First-principles data

Calculations on the cell's unreacted Ge-H bonds (14, held in place) around the step H* + H* → H2(g) (with both atoms from the first of two neighbouring top atoms that aren't dimerised (GeH-H and GeH-H); each site atom also has an outer H) on H-covered Ge(001)-2×1 (2.6 nm² cell) with PBEsol Born charges (remark: not checked against measurements; the product may have lower forms; rough, from few k-points) yield a total infrared stretching intensity after the reaction step, polarised perpendicular to the surface of 337 km/mol.
Calculations on the cell's unreacted Si-H bonds (14, held in place) around the step BH3(g) + H* → BH2* + H2(g) (at a surface Ge atom next to Ge) on H:Si(001)-2×1 (2.4 nm² cell) with PBEsol Born charges (remark: not checked against measurements; rough, from few k-points) yield a total integrated IR intensity of their stretching bands before the step (out-of-plane polarization) of 185 km/mol.
Calculations on the cell's unreacted O-H bonds (1, held in place) around the step O-H* + HfCl4 → O-HfCl3* + HCl on dried amorphous SiO2 with strained, exposed Si sites and 1.4 free OH/nm² (1.5 nm² cell) with PBEsol Born charges (remark: not checked against measurements; one small patch, and a learned potential made the glass; the product may have lower forms; rough, from few k-points) yield a total infrared stretching intensity after the reaction step, polarised perpendicular to the surface of 0.0 km/mol.